Simulation summary

According to GGA-PBE, rutile CrO2 [P4_2/mnm, no. 136] has a magnetic moment per atom of 0.67 Bohr magnetons per atom. As measured, it has a saturation moment per atom of 0.677 μB. At the r²SCAN level, Li2CaSi [P6_3/mmc, no. 194] shows a calculated density of 1.55 g/cm3, a formation energy ΔE_cp relative to the most competing phases of 117 meV per atom and a cohesion energy of 2.74 eV per atom.